Calculated properties

r²SCAN+rVV10 gives the reaction O-H* + HfCl4 → O-HfCl3* + HCl at a full inhibitor layer of aniline (bound by aniline + NH2* → C6H6N* + NH3; 3.8 per nm²) on aminated m-HfO2(001) with 3.8 bridging NH2/nm² and 3.8 bridging OH/nm² (supercell area of 1.06 nm²) (remark: not checked against measurements; from a constrained structure, not a true saddle; the slab has a lower form; the true top may be higher) an energy of the transition state with respect to the separated reactants of 1.42 eV, an activation barrier relative to the adsorbed state of 2.29 eV and a transition-state destabilization by the inhibitor (positive if raised), inhibited minus uninhibited surface at their respective best sites of 2.65 eV.
transition-state theory on r²SCAN+rVV10 gives the reaction Rh(acac)3 → C15H20O6Rh* + H* (by C-H scission; Rh(acac)3 = tris(acetylacetonato)rhodium) on bare Ru(0001) slab (lateral cell area 1.57 nm², under 10 Pa of gas) (remark: this method missed its lab check on sticking probabilities; assumes that the H is carried off; crowded by its periodic images; the adsorbed molecule has a nearly broken bond; with estimated vibrations) a log10 of the site-normalised net rate (s⁻¹) at 150 °C, parallel reactions not considered of 0.7, a log10 of the site-normalised net rate (s⁻¹) at 250 °C, parallel reactions not considered of 3.0, a log10 of the site-normalised net rate (s⁻¹) at 350 °C, parallel reactions not considered of 3.9 and a log10 of the site-normalised net rate (s⁻¹) at 450 °C, parallel reactions not considered of 4.0.
transition-state theory on rev-vdW-DF2//r²SCAN+rVV10 predicts that AlCl3 adsorbed on a full inhibitor layer of butanethiol (bound by BuSH → C4H9S* + ½ H2; 6.1 per nm²) on bare W(110) slab (lateral cell area 1.48 nm², under 10 Pa of gas) (remark: not checked against measurements; with estimated vibrations) has a log10 θ_eq of the intact molecule at 250 °C, neglecting reactions of -9.4.
transition-state theory on r²SCAN+rVV10 predicts that the reaction Mo(CO)6 → Mo(CO)5* + CO* at a full inhibitor layer of methanethiol (bound by MeSH → CH3S* + ½ H2; 6.2 per nm²) on pristine (100) surface of TiN (lateral cell area 1.78 nm², under 10 Pa of gas) (remark: not checked against measurements; from a constrained structure, not a true saddle; the final products' energy is unknown; with estimated vibrations) has a log10 of the site-normalised net rate (s⁻¹) at 150 °C, parallel reactions not considered of -34.5, a log10 of the site-normalised net rate (s⁻¹) at 250 °C, parallel reactions not considered of -28.3 and a log10 of the site-normalised net rate (s⁻¹) at 350 °C, parallel reactions not considered of -24.1.
transition-state theory on r²SCAN+rVV10 predicts that the reaction WCl4* + H2 → WHCl3* + HCl on methylated amorphous SiO2 (a model of SiOCH), with 2.8 Si-CH3 and 1.4 OH per nm², carrying the product of O-H* + WCl5 → O-WCl4* + HCl (1.45 nm² cell, gas at 10 Pa) (remark: not checked against measurements; one patch of a glass that a learned potential made; the reference surface relaxed to a lower form; the slab may have a lower form) has a log10 of the desorption rate constant of the gaseous product in s⁻¹ at 250 °C of 12.0 and a log10 of the reactive uptake coefficient at 250 °C of -11.9.
optB88-vdW//r²SCAN+rVV10 predicts that the reaction Ru(acac)(CO)2* + H2 → RuH(CO)2* + Hacac on amorphous MoO3 with 4.1 OH per nm² (a model of molybdenum's native oxide), carrying the product of O-H* + Ru(acac)2(CO)2 → O-Ru(acac)(CO)2* + Hacac (supercell area of 1.46 nm²) (remark: not checked against measurements; a lower path may exist; one patch of a glass that a learned potential made; the precursor's own reaction is doubtful) has an activation barrier relative to the adsorbed state of 1.88 eV and an energy of the transition state with respect to the separated reactants of 1.82 eV.
r²SCAN+rVV10 predicts that dicobalt hexacarbonyl tert-butylacetylene adsorbed on a full inhibitor layer of aniline (bound by aniline → C6H6N* + ½ H2; 5.4 per nm²), less one molecule per cell, on bare Cu(111) slab (supercell area of 1.48 nm²) (remark: not checked against measurements) has a molecular adsorption energy (negative if bound) of -0.79 eV.
r²SCAN+rVV10 gives bis(ethylcyclopentadienyl)ruthenium adsorbed on (2×1)-reconstructed Si0.5Ge0.5(100) with each dimer atom capped by one H (supercell area of 1.22 nm²) (remark: one random arrangement of the alloy) an adsorption-induced change in cell dipole moment, positive with the positive end outward of 0.20 e Å, a zero-point energy correction to the adsorption energy of 0.00 eV and a harmonic adsorption entropy at 250 °C and 1 bar of -177 J/(mol K).